With r2SCAN, we obtain for β-O₉P₂Zr₂ a percent expansion of the a axis for 1% volume expansion of 0.45, a relative change in lattice constant b (%) for a volume expansion of 1% of 0.30 and a percent change in lattice parameter c per 1% change in volume of 0.26.

Calculations on HfNiSi [Pnma] with r2SCAN yield a percent expansion of the a axis for 1% volume expansion of 0.35, a relative change in lattice constant b (%) for a volume expansion of 1% of 0.33 and a percent change in lattice parameter c per 1% change in volume of 0.31.

Calculations on CaZnO2 [Pnma] with r2SCAN yield a percent expansion of the a axis for 1% volume expansion of 0.48, a relative change in lattice constant b (%) for a volume expansion of 1% of 0.22 and a percent change in lattice parameter c per 1% change in volume of 0.31.

With r2SCAN+rVV10, we obtain for β-AuSe [C2/m] a percent expansion of the a axis for 1% volume expansion of 0.87, a relative change in lattice constant b (%) for a volume expansion of 1% of 0.01 and a percent change in lattice parameter c per 1% change in volume of -0.01.

Calculations on Cu₂Fe₂O₅Se₂Sr₃ [I4/mmm] with r2SCAN yield a percent expansion of the a axis for 1% volume expansion of 0.22 and a percent change in lattice parameter c per 1% change in volume of 0.57.

With r2SCAN, we obtain for hexagonal Mn₂P (remark: In frozen waves, with the same functional and other k-points, the mode nearest to the one at 317 cm⁻¹ lies at 330, so that frequency is doubtful) a percent expansion of the a axis for 1% volume expansion of 0.28 and a percent change in lattice parameter c per 1% change in volume of 0.44.

Calculations on AgGaSe₃Zn [Cm] with r2SCAN+rVV10 yield a percent expansion of the a axis for 1% volume expansion of 0.29, a relative change in lattice constant b (%) for a volume expansion of 1% of 0.40 and a percent change in lattice parameter c per 1% change in volume of 0.29.

With r2SCAN, we obtain for CO₂Ti₆ [P3̄1m] a percent expansion of the a axis for 1% volume expansion of 0.33 and a percent change in lattice parameter c per 1% change in volume of 0.34.

With r2SCAN, we obtain for TaW₇ [P4/mmm] a percent expansion of the a axis for 1% volume expansion of 0.33 and a percent change in lattice parameter c per 1% change in volume of 0.34.

With r2SCAN, we obtain for Pt₂Se₃Tl [P3̄m1] a percent expansion of the a axis for 1% volume expansion of 0.04 and a percent change in lattice parameter c per 1% change in volume of 0.91.

Calculations on PRuTa [Pnma] with r2SCAN yield a percent expansion of the a axis for 1% volume expansion of 0.35, a relative change in lattice constant b (%) for a volume expansion of 1% of 0.35 and a percent change in lattice parameter c per 1% change in volume of 0.29.

With r2SCAN, we obtain for CuGe₄Zr₂ [Cmcm] a percent expansion of the a axis for 1% volume expansion of 0.29, a relative change in lattice constant b (%) for a volume expansion of 1% of 0.42 and a percent change in lattice parameter c per 1% change in volume of 0.28.

With r2SCAN, we obtain for AlBaLaO₄ [P2₁2₁2₁] a percent expansion of the a axis for 1% volume expansion of 0.34, a relative change in lattice constant b (%) for a volume expansion of 1% of 0.36 and a percent change in lattice parameter c per 1% change in volume of 0.30.

Calculations on Pd₃Te₂ [Cmcm] with r2SCAN yield a percent expansion of the a axis for 1% volume expansion of 0.38, a relative change in lattice constant b (%) for a volume expansion of 1% of 0.47 and a percent change in lattice parameter c per 1% change in volume of 0.15.

Calculations on CoPTi [Pnma] with r2SCAN yield a percent expansion of the a axis for 1% volume expansion of 0.35, a relative change in lattice constant b (%) for a volume expansion of 1% of 0.33 and a percent change in lattice parameter c per 1% change in volume of 0.32.

Calculations on Ba₃O₇Ti₂ [Fmm2] with r2SCAN yield a percent expansion of the a axis for 1% volume expansion of 0.37, a relative change in lattice constant b (%) for a volume expansion of 1% of 0.19 and a percent change in lattice parameter c per 1% change in volume of 0.44.

Calculations on Fe₃O₁₃P₃Sr [P2₁/m] with r2SCAN+U yield a percent expansion of the a axis for 1% volume expansion of 0.62, a relative change in lattice constant b (%) for a volume expansion of 1% of 0.15 and a percent change in lattice parameter c per 1% change in volume of 0.19.

Calculations on Ca₂IrO₄ [Cmmm] with r2SCAN (remark: In frozen waves, with the same functional and other k-points, the mode nearest to the one at 581i cm⁻¹ lies at 410i, so that frequency is doubtful) yield a percent expansion of the a axis for 1% volume expansion of 0.47, a relative change in lattice constant b (%) for a volume expansion of 1% of 0.32 and a percent change in lattice parameter c per 1% change in volume of 0.21.

With r2SCAN, we obtain for TiRhAs [Pnma] a percent expansion of the a axis for 1% volume expansion of 0.42, a relative change in lattice constant b (%) for a volume expansion of 1% of 0.33 and a percent change in lattice parameter c per 1% change in volume of 0.26.

Calculations on GaSb₃SnZn [Imm2] with r2SCAN+rVV10 yield a percent expansion of the a axis for 1% volume expansion of 0.33, a relative change in lattice constant b (%) for a volume expansion of 1% of 0.34 and a percent change in lattice parameter c per 1% change in volume of 0.33.

With r2SCAN+rVV10, we obtain for Ag₂BeSnTe₄ [I4̄2m] a percent expansion of the a axis for 1% volume expansion of 0.36 and a percent change in lattice parameter c per 1% change in volume of 0.27.

With r2SCAN, we obtain for EuSn [Cmcm] a percent expansion of the a axis for 1% volume expansion of 0.37, a relative change in lattice constant b (%) for a volume expansion of 1% of 0.31 and a percent change in lattice parameter c per 1% change in volume of 0.31.

With r2SCAN+U, we obtain for Ba2Mn2O5 [Pbam] a percent expansion of the a axis for 1% volume expansion of 0.40, a relative change in lattice constant b (%) for a volume expansion of 1% of 0.33 and a percent change in lattice parameter c per 1% change in volume of 0.27.

Calculations on Zr4Zn2O [C2/m] with r2SCAN yield a percent expansion of the a axis for 1% volume expansion of 0.35, a relative change in lattice constant b (%) for a volume expansion of 1% of 0.30 and a percent change in lattice parameter c per 1% change in volume of 0.35.